Compound  Symmetry  System  Method  Remark  Substitution energy [eV]
orthorhombic YPd₄Au₃  Pmma  point defect Pt_Au (site 2 of 3), 1 in 12  PBEsol  -  0.08
tungstenite (WS₂)  P6₃/mmc  point defect La_W, 1 in 8  PBEsol  doubtful: it includes the strain energy of another functional's geometry  3.18
rhombohedral MoS₂  -  point defect Rh_Mo, 1 in 16  LDA  doubtful: it includes the strain energy of another functional's geometry  4.41
chalcopyrite CuBS₂  -  point defect Rh_Cu, 1 in 8  r2SCAN+D3(BJ)  -  1.48